| compound | space group | case | functional | remark | result |
|---|---|---|---|---|---|
| Ba2Ni2Sn3Sb | Pmma | - | r2SCAN meta-GGA | - | incompressibility 58 GPa |
| CdGaAlSnAs4 | I-4 | - | HSE06 hybrid DFT | - | formation energy -0.34 eV atom⁻¹ |
| CaTe | No. 194 | - | r2SCAN+rVV10 | - | elastic shear modulus 26 GPa; Young's modulus E 66 GPa |
| LaB9 | P-3m1 | - | r2SCAN+rVV10 | - | average volume per atom 10.7 Å^3/atom |
| antiperovskite La₃InN (100) | No. 221 | - | GGA-PBEsol | - | E_surf 0.92 J/m2 |
| Mg₃ZnTe₄ | No. 215 | - | DD-RSH-CAM with spin-orbit coupling | - | theoretical E_gap 3.18 eV |
| Sr5CuO3(O2)3 | P2/m | - | r2SCAN+U+rVV10 | - | largest local moment 0.52 μB; magnetisation μ0M 0.00 T; energy by which FM order is favored over the best competing order -158 meV per magnetic atom |
| LaAsTe (112) | No. 62 | - | r2SCAN+rVV10 | - | E_surf 0.85 J/m2 |
| Sc₈Hf₂N₉ | No. 2 | - | r2SCAN meta-GGA | - | D_calc 6.11 g cm⁻³; decomposition energy ΔEd (compound minus competing phases) 10 meV per atom; cohesive energy 6.71 eV atom⁻¹; electronic density of states at the Fermi level N(EF) 0.19 per eV per atom |
| RbBa₃Te₃Br | No. 123 | - | r2SCAN+rVV10 | - | formation energy -2.05 eV atom⁻¹ |
| K₂FeAlO₄ (221) | No. 20 | - | r2SCAN+U | may be polar | E_surf 1.04 J/m2 |
| Cu₄Mg₄NiO₉ (010) | No. 8 | - | the study of adsorption in HSE06 (starting from r2SCAN's structures) | - | E_ads of OH (HSE06) 1.48 eV |
| K₂WS₄ (001) | No. 62 | against: water | band alignment (HSE06, as a correction to r2SCAN+rVV10) | - | height of the HSE06 conduction band edge above the water reduction level at pH 7 1.08 eV; band-edge overpotential for oxygen evolution χ(O₂) at pH 7 (HSE06) 0.23 eV; min(HER margin, OER margin) at pH = 7 (HSE06, most stable surface) 0.23 eV |
| Ti₂CuGa₅ (112) | No. 123 | - | r2SCAN meta-GGA | on (112), with the saddle 0.09 eV below the gas | activation barrier Ea for dissociative adsorption of H₂(g) calculated with the r2SCAN functional 0 eV |
| PdPtIn2 | P-3m1 | - | r2SCAN meta-GGA | - | D_calc 11.67 g cm⁻³; decomposition energy ΔEd (compound minus competing phases) 105 meV per atom; cohesive energy 4.15 eV atom⁻¹; electronic density of states at the Fermi level N(EF) 0.37 per eV per atom |
| VW₃C₄ | No. 186 | - | GGA-PBEsol | - | net magnetic moment μ 0.00 μB/atom |